DFT results

## V4ZnSi3 (space group R3)
r²SCAN results
theoretical density: 5.48 g/cc
decomposition energy ΔEd (compound minus competing phases): 268 meV atom⁻¹
cohesive energy Ec: 4.52 eV atom⁻¹
DOS(EF): 0.62 per eV per atom

## SrV3Sb4 (space group Fmmm)
GGA-PBEsol results
theoretical density: 7.24 g/cc
decomposition energy ΔEd (compound minus competing phases): 34 meV atom⁻¹
DOS(EF): 0.72 per eV per atom

## monoclinic GaAlO3
r²SCAN results
theoretical density: 4.89 g/cc
cohesive energy Ec: 5.69 eV atom⁻¹

## Ni2Pd6Te (space group Immm)
r²SCAN results
theoretical density: 10.93 g/cc
cohesive energy Ec: 4.07 eV atom⁻¹
DOS(EF): 0.593 per eV per atom

## YCo2NiZn2 (space group Cmmm)
r²SCAN results
theoretical density: 7.40 g/cc
decomposition energy ΔEd (compound minus competing phases): 105 meV atom⁻¹
cohesive energy Ec: 3.71 eV atom⁻¹
DOS(EF): 0.48 per eV per atom

## LuAg3Br6 (space group P21/c)
r²SCAN+rVV10 results
theoretical density: 6.18 g/cc
decomposition energy ΔEd (compound minus competing phases): 34 meV atom⁻¹
cohesive energy Ec: 3.35 eV atom⁻¹

## Ba3Bi2 (space group Pnma)
r²SCAN+rVV10 results
theoretical density: 6.07 g/cc
decomposition energy ΔEd (compound minus competing phases): 18 meV atom⁻¹
cohesive energy Ec: 3.51 eV atom⁻¹

## Fe8Ti3O16 (space group Cmc21)
r²SCAN+U results
theoretical density: 4.71 g/cc
decomposition energy ΔEd (compound minus competing phases): 61 meV atom⁻¹